Computed values

Within DFT (PBEsol), the (100) face of Mo5Ta3 (space group I4mm) (11.2 Å thick film) is found to have an electron work function of 4.62 eV.
Within HSE12s, the (100) face of Cu3NiPt2 (space group C2/m) (3.9 Å thick film) is found to have an electron work function of 4.75 eV.
The (100) face of MnSb2Sr (space group P4/nmm) (8.7 Å thick film) was studied in DFT (PBEsol) (remark: not the ground state), where its electron work function equals 3.53 eV.
Within MS1, the (100) face of Ag2AsSbSr (space group P4/nmm) (11.5 Å thick film) is found to have an electron work function of 4.11 eV.
Within v2-sregTM, the (110) surface of Hf3Mn2Ag (space group P4/mmm) (8.8 Å film) is found to have an electron work function of 4.25 eV.
Within DFT (PBEsol), the (010) face of RhRu5 (space group Cm) (8.1 Å thick film) is found to have an electron work function of 4.54 eV.
A (101) thin film of Au4Rh (slab thickness ca. 10 Å, Miller indices {531} in the underlying cubic lattice, Pt substitution at the outermost Au positions) was studied in DFT (PBEsol), where its electron work function equals 5.57 eV.
The (100) face of GaRhSr (space group P4/nmm) (4.4 Å thick film) was studied in r2SCAN+SOC, where its electron work function equals 3.07 eV.
A (100) film of LaAu2ZnAl (about 8 Å thick, with Ge for the outermost Al) was studied in DFT (PBEsol), where its electron work function equals 3.72 eV.
The (10-11) face of Ag2Ca4Ga (space group R-3m) (4.4 Å thick film) was studied in DFT (PBEsol), where its electron work function equals 2.49 eV.
The (101) face of AsSTh (space group P4/nmm) (10.7 Å thick film) was studied in DFT (PBEsol), where its electron work function equals 4.09 eV.
Within HISS, a (100) film of Sc2ZrIn (about 13 Å thick ({110} on the underlying tetragonal axes), with Ti for the outermost Sc) is found to have an electron work function of 3.77 eV.
Within WC, a nanosheet of S8SnTaW2 is found to have an electron work function of 5.82 eV.
A (001) film of LaPd4Sn6 (about 10 Å thick (on the ordered crystal's own axes)) was studied in DFT (r2SCAN), where its electron work function equals 4.52 eV.
Within HISS, the (10-10) face of AuCuO2 (space group P6_3/mmc) (7.7 Å thick film) (remark: doubtful: this k-mesh is coarse for a metal) is found to have an electron work function of 6.63 eV.
Within DFT (r2SCAN), a (110) thin film of FePtSc2 (thickness ~11 Å, Cu replacing the outermost Fe atoms) is found to have an electron work function of 3.85 eV.
Within DFT (r2SCAN), the (110) surface of Sc2PtPd (space group Fm-3m) (11.5 Å film) is found to have an electron work function of 3.61 eV.
Within DFT (PBEsol), the (0001) face of Co2Ni3 (space group R-3m) (10.0 Å thick film) is found to have an electron work function of 5.02 eV.
The (110) face of AgMg3Sr4 (space group P4/mmm) (11.4 Å thick film) was studied in DFT (r2SCAN), where its electron work function equals 2.77 eV.
Within DFT (PBEsol), a (100) thin film of AlCaGa2Mg (slab thickness of about 11 Å) is found to have an electron work function of 3.94 eV.
The (010) face of AsBi3Te3 (space group P2_1/m) (6.5 Å thick film) was studied in DFT (LDA), where its electron work function equals 4.25 eV.
The (100) face of Ag2SrZn2 (space group P4/nmm) (4.5 Å thick film) was studied in DFT (r2SCAN) (remark: doubtful), where its electron work function equals 3.43 eV.
Within WC, the (100) face of LaN3NbZr (space group P2_1/m) (11.2 Å thick film) is found to have an electron work function of 2.55 eV.
Within DFT (PBEsol), the (11-20) surface of AgZn2Ga (space group R3m) (8.7 Å film) is found to have an electron work function of 4.18 eV.
The (010) face of Fe2Pd5Pt2 (space group C2/m) (3.8 Å thick film) was studied in DFT (r2SCAN), where its electron work function equals 4.83 eV.
Within DFT (r2SCAN), the (100) face of Ag3Ga2Sc2 (space group Cmmm) (10.3 Å thick film) (remark: doubtful: the differences between the cells may be largely numerical noise or rounding) is found to have an electron work function of 3.85 eV.
A sheet of WSnS4 (space group Pmmn) (2 layers) was studied in optB86b-vdW, where its electron work function equals 6.05 eV.
The (100) surface of BaMoFeP2 (space group I-4m2) (5.8 Å film) was studied in DFT (PBEsol), where its electron work function equals 3.69 eV.
Within DFT (r2SCAN), the (100) face of Ge2MgPdSr (space group I-4m2) (8.6 Å thick film) is found to have an electron work function of 3.46 eV.
The (001) surface of W6Mo (space group Fmmm) (15.6 Å film) was studied in DFT (PBEsol), where its electron work function equals 4.88 eV.
The (110) surface of VHfTaC3 (space group I4mm) (6.6 Å film) was studied in DFT (r2SCAN), where its electron work function equals 3.42 eV.
The (100) surface of InBi3Te4 (space group I4/mmm) (6.4 Å film) was studied in DFT (r2SCAN), where its electron work function equals 3.82 eV.